DFT results

| Compound | System | Method | Remark | Result |
|---|---|---|---|---|
| bare W(110) surface | reaction C3H9Si* → CH3* + C2H6Si* at a full inhibitor layer of chlorotrimethylsilane (bound by SiMe3Cl → SiC3H9* + Cl*; 2.0 per nm²), 1.48 nm² surface unit cell | rev-vdW-DF2//r²SCAN+rVV10 | r2SCAN+rVV10 missed its lab check on layers' densities and losses; the products may lie far above their lowest places | reaction energy (to the adsorbed products) 0.47 eV |
| Ru(0001), with a quarter layer of O in hcp hollows (2×2) | MoCl5 adsorbed on a full inhibitor layer of aniline (bound by aniline → C6H6N* + ½ H2; 4.0 per nm²), less one molecule per cell,, 1.76 nm² cell | rev-vdW-DF2//r²SCAN+rVV10 | not checked against measurements | molecular adsorption energy (negative if bound) -2.88 eV |
| amorphous HfO2 with 6.7 OH/nm² | reaction O-[C4H12NSi]* + Hf(NO3)4 → O-Hf(NO3)3* + [C4H12NSi]NO3 at a full inhibitor layer of bis(dimethylamino)dimethylsilane (bound by SiMe2(NMe2)2 + H* → SiC4H12N* + C2H7N; 1.7 per nm²), less one molecule per cell,, 1.19 nm² surface unit cell | r²SCAN+rVV10 | one patch of a glass that a learned potential made | Bader charge of the reacting Hf atom at the transition state 2.69 e |
| clean TiN(100) surface | reaction [C6H5N]H* + MoO2(acac)2 → [C6H5N]MoO2(acac)* + Hacac (MoO2(acac)2 = bis(acetylacetonato)dioxomolybdenum) at a full inhibitor layer of aniline (bound by aniline → C6H6N* + ½ H2; 4.5 per nm²), less one molecule per cell,, 1.78 nm² supercell, gas pressure 10 Pa | transition-state theory on optB88-vdW//r²SCAN+rVV10 | not checked against measurements; from a constrained structure, not a true saddle; its electronic state is in doubt; the top may be a constrained point on the way into the layer; with estimated vibrations | Arrhenius activation energy of the reaction from the adsorbed state (250 °C) 0.61 eV; log10 of the rate constant of the reaction from the adsorbed state in s⁻¹ (250 °C) 6.2; log10 of the reverse rate constant in s⁻¹ (250 °C) 11.0; log10 of the reaction probability per collision (250 °C) -2.6 |
| bare Cu(111) | reaction CoCp(CO)2 → Co(C5H5)(CO)* + CO* (CoCp(CO)2 = dicarbonyl(cyclopentadienyl)cobalt) at a full inhibitor layer of aniline (bound by aniline → C6H6N* + ½ H2; 5.4 per nm²), less one molecule per cell,, 1.48 nm² cell, gas at 10 Pa | transition-state theory on optB88-vdW//r²SCAN+rVV10 | not checked against measurements; from a constrained structure, not a true saddle; the product can fall back, so it assumes a further step that takes 1 s; the top may be a constrained point on the way into the layer; with estimated vibrations | log10 of the net rate per site in s⁻¹, ignoring competing reactions (150 °C) -33.2; log10 of the net rate per site in s⁻¹, ignoring competing reactions (250 °C) -29.4; log10 of the net rate per site in s⁻¹, ignoring competing reactions (350 °C) -26.8 |
| amorphous SiO2 with 4.1 OH/nm² | TiBr4 adsorbed on a full inhibitor layer of (dimethylamino)trimethylsilane (bound by SiMe3(NMe2) + H* → SiC3H9* + C2H7N; 2.8 per nm²), less one molecule per cell,, 1.45 nm² supercell, gas pressure 10 Pa | transition-state theory on ωB97M-V//r²SCAN+rVV10 | not checked against measurements; one patch of a glass that a learned potential made; the slab has a lower form; with estimated vibrations | log10 of the equilibrium fractional coverage by the intact molecule, ignoring reactions (400 °C) -9.5 |